Calculated properties

isolated neutral B–Ta atom pair, lowest-energy state found, ratio of the interatomic potential to the unscreened nuclear repulsion
functional: scalar-relativistic r2SCAN
remark: not checked against measurements; lacks spin-orbit coupling, which matters here
screening function χ at an internuclear separation of 0.7 Å: 0.0247
screening function χ at an internuclear separation of 0.8 Å: 0.0166
screening function χ at an internuclear separation of 0.9 Å: 0.0111
screening function χ at an internuclear separation of 1 Å: 0.00732
screening function χ at an internuclear separation of 1.1 Å: 0.00475
screening function χ at an internuclear separation of 1.2 Å: 0.00295

diamond-cubic Ge in Fd-3m, vacancy of Ge next to interstitial H, net spin 1 μB at charge 0 and 0 μB at charge -1
functional: DD-r2SCAN + one-dimensional multiphonon theory with HSE06 coupling
remark: the spin is unsure; a lower electronic state was found; from an extrapolated curve; near or past the s-wave limit, so it only shows fast capture; such values missed their lab check badly, and real capture can be far faster
hole capture cross section by direct multiphonon emission at 300 K for the defect in charge state -1: 7.2e-14 cm²

beta-Si3N4, vacancy–Ge defect pair (V_N–Ge_Si), N site with 3 Si ligands, mean bond length 1.73 Å, net spin moment 0 μB when the charge is +3 and 1 μB when it is +2
functional: r²SCAN
remark: one charge is never the lowest (negative U); one charge would lose its carrier to a band; this method missed its lab check
charge-state transition level (+2/+3) referenced to the VBM: -0.18 eV
charge-state transition level (+2/+3) under the CBM: 5.17 eV

(110) silicon with HfO2 over an interlayer of SiO2, Si atom (bonded to 4 O at 1.61 to 1.64 Å; 1.0 Å into the amorphous SiO2 from the SiO2/HfO2 interface nearest the channel's lower face) in a stack
functional: HSE06 ΔSCF
remark: atoms' shifts narrowly missed their lab check; one small model of the interface; the frozen core made Si's shifts 12% too large in test molecules; includes this model's interface dipole
Si 2p chemical shift from the average binding energy in the bulk-like region of the elemental Si: 3.13 eV

gas-phase reaction BiH2(OEt) → BiH3 + MeCHO
functional: PBE0-D3(BJ)
magnitude of the imaginary frequency at the transition state: 870 cm⁻¹
C-H distance of the breaking bond at the TS: 1.342 Å
Bi-O distance of the breaking bond at the TS: 2.418 Å
transition-state Bi-H bond length (bond being formed): 1.994 Å

Si-doped, O-deficient polar orthorhombic Pca2_1 Hf0.5Zr0.5O2 with Si on 6.25% of cation sites and uncompensated vacancies on 3.12% of O sites, at zero stress, one Hf15Zr15Si2O62 SQS realization, spatially uniform switching, roles of polar and spacer layers exchanged
functional: LDA
remark: not checked against measurements; the polar phase is strongly distorted
polarisation switching barrier: 33.9 meV per formula unit
energy offset of the reversed-polarization state from the starting state, without dopant migration: 21.7 meV per formula unit
ferroelectric polarization P_s along c, half of the total reversal 2P_s: 40.9 μC/cm²

one Sb atom on free-standing graphene with a six-atom hole (one ring) whose 6 rim atoms are replaced by O
functional: r2SCAN+rVV10
remark: this method missed its lab check
binding energy at the most stable site, relative to the free atom (positive = bound): 0.20 eV
transition-state energy for penetration relative to the free atom: 1.10 eV
energy relative to bulk Sb at its deepest site: 2.59 eV
energy at the through-sheet saddle point with respect to bulk antimony: 3.89 eV
energy at the global minimum site vs. adatom on the pristine sheet: -0.03 eV
ΔE_TS for passing through the sheet (ref. adatom on pristine sheet): 1.27 eV

AlRu in Pm-3m, #221, constant hydrostatic P = −2 GPa, tension ∥ [100], other σ_ij relaxed, σ and ε referenced to the state under P alone
functional: GGA-PBEsol
true stress at 15% tensile strain: 22.7 GPa
true stress at 16.2% tensile strain: 22.3 GPa
true stress at 17.5% tensile strain: 21.2 GPa